HSE06 predicts that intermetallic SrYMg4Co2 in Amm2, No. 38 (on the lattice of SrYMg4Pt2) has a net magnetization of 0.41 μB per atom. PBEsol predicts that manganese tungsten boride (MnWB) in P4/mbm, No. 127 (on the lattice of MoWB) has an average nearest-neighbor distance of 2.210 Å and a ⟨d⟩ from the Mn site to its 15 NNs of 2.719 Å. MS-B86bl gives PdTe2Br6 in P-1, No. 2 a m_h* (harmonic average over directions) of 1.646 m0. HSE06 gives Li3TaSe4 in I-42m a volume of 25.2 Å^3/atom. MACE-MPA-0 (machine-learned potential) gives ZrPt2Si3 in I4/mmm (remark: without LO-TO splitting) a highest optical phonon frequency at Γ of 465 1/cm. WC predicts that intermetallic MnCo in Pm-3m, No. 221 (+4.5% uniaxial strain along [001]) has a net magnetization of 2.00 μB per atom. r2SCAN+rVV10 gives C10H14O4Pt in P-1, No. 2 (-1.6% biaxial strain in the (001) plane) an electron effective mass of 2.28 m0. HSE12 predicts that MnHfSb2 in P-3m1 has a net magnetization of 1.18 μB per atom.